Simulation summary

## TlCoB2O6 [R-3], nickel-on-cobalt substitution (NiCo), sublattice concentration 1/4
r2SCAN+rVV10 results
remark: doubtful: the cells may be in different spin or electronic states, so their differences needn't come from the stated change
ΔE_sub: 2.40 eV

## Ca2Au4Ga3Sn [C222], Cu substituting for Au (site 3 of 3), 1 in 12
SevenNet-l3i5 (machine-learned potential) results
ΔE_sub: 0.61 eV

## Sc2Rh5B2Si [P4/mbm], carbon-on-boron substitution (CB), sublattice concentration 1/8
r2SCAN+SOC results
remark: doubtful: it includes the strain energy of another functional's geometry
ΔE_sub: 2.14 eV

## In3Ga5Se6S2 [Pm], silicon-on-gallium substitution (SiGa) (site 4 of 5), sublattice concentration 1/10
LDA results
remark: doubtful: it includes the strain energy of another functional's geometry
ΔE_sub: 1.52 eV